Calculated properties

The Ni interstitial in sapphire (aluminum oxide) (charge -1, spin 1/2, about C1 symmetry, nucleus: Al with 6 O at 1.91 to 2.01 Å and 1 Ni at 2.22 Å, 2.22 Å from the atom with the most spin) was studied in HSE06 hybrid DFT (remark: this charge is never the stable one), where its quadrupole coupling eQVzz/h of ²⁷Al equals -6.58 MHz, its field-gradient asymmetry η equals 0.22, its net spin on the atom (in its Voronoi cell) equals 0.050 electrons, its net s spin on the atom (in its PAW sphere) equals 0.017 electrons, its net p spin on the atom (in its PAW sphere) equals 0.013 electrons and its net d spin on the atom (in its PAW sphere) equals 0.006 electrons.
The N-Y pair (N$_\text{i}$–Y$_\text{Al}$) in AlN (aluminum nitride) (charge +1, spin 1, about C1 symmetry, nucleus: Al with 4 N at 1.84 to 1.88 Å, 2.75 Å from the atom with the most spin) was studied in PBEsol on HSE06 geometries, where its quadrupole coupling eQVzz/h of ²⁷Al equals 12.4 MHz and its net spin on the atom (in its Voronoi cell) equals 0.043 electrons.